trigonal Al$_{2}$LuYO$_{6}$ (P$\bar{3}$m1), +3.6% uniaxial deformation along [0001]
functional: SCAN
CBM effective mass: 0.39 mₑ

α-Ga<sub>4</sub>GeO<sub>8</sub> (C2/m, No. 12), +2% (010) biaxial strain, out-of-plane dimension fixed
functional: PBEsol
CBM effective mass: 0.24 mₑ